Calculated properties

rhombohedral Si$_{2}$CGe [#160] by PBEsol+D3(BJ) (remark: doubtful: it includes the strain energy of another functional's geometry) => formation enthalpy 0.3 eV/atom
cubic TaLi$_{3}$Te$_{4}$ [#215] by rMGGAC => CBM effective mass 1.38 m_0
CaMg2P2 [P-3m1], -3.6% uniaxial strain along [0001] by r2SCAN meta-GGA (remark: without LO-TO splitting) => highest-frequency Γ mode without LO–TO splitting 328 1/cm
tetragonal CuPN$_{2}$ [#122] by GW (G₀W₀@HSE06) => calculated bandgap energy 3.3 eV
CdAlSbSe [R3m] by PBEsol+D3(BJ) (remark: without LO-TO splitting) => highest-frequency Γ mode without LO–TO splitting 349 1/cm
B4CuNi3Pr2 [C222, no. 21] by r2SCAN+SOC => N(E) within ~0.2 eV of E$_{F}$ 0.729 states/eV per atom, highest spin moment of any atom 1.943 μB, maximum absolute local orbital moment 0.434 μB
Ge7C [Amm2], +0.8% biaxial strain in the (001) plane by GFN1-xTB (tight binding) => average volume per atom 22 Å^3/atom
orthorhombic Mn$_{2}$C [#58] by GGA-PBEsol (remark: without LO-TO splitting) => highest-frequency Γ mode without LO–TO splitting 721 1/cm
orthorhombic PbNa$_{2}$Br$_{4}$ [#65] by rev-vdW-DF2 => formation enthalpy -1.5 eV/atom
tetragonal ZnAt$_{2}$ [#137] by DFT-LDA => formation enthalpy -0.6 eV/atom
monoclinic AlBeSiP$_{3}$ [#9] by HSE06 hybrid DFT => calculated bandgap energy 2.2 eV
rhombohedral BiMgO$_{3}$ [#148], under biaxial strain of +1% in the (10$\bar{1}$0) plane by MACE-MPA-0 (machine-learned potential) => average volume per atom 14 Å^3/atom